Simulation summary

| Crystal | Space group | Functional | Result |
|---|---|---|---|
| BaRuP | P4/nmm | r2SCAN+rVV10 | single-crystal elastic constant C11 131 GPa; single-crystal elastic constant C12 37.5 GPa; single-crystal elastic constant C13 14.7 GPa; single-crystal elastic constant C33 41.6 GPa; single-crystal elastic constant C44 3.8 GPa; single-crystal elastic constant C66 77.2 GPa |
| Ti2Ta2Rh | I4/mmm | r2SCAN | occupation n_3d per Ti atom 2.8; band center ε_3d − EF of occupied Ti states -1.67 eV; occupation n_5d per Ta atom 4.1; band center ε_5d − EF of occupied Ta states -1.74 eV; occupation n_4d per Rh atom 8.3; band center ε_4d − EF of occupied Rh states -3.14 eV |